Simulation summary

Calculations on a (110)-oriented surface of GaRh2Mn (Fm-3m) (8.4 Å film) with r²SCAN+rVV10 yield a surface energy of 2.3 J/m^2.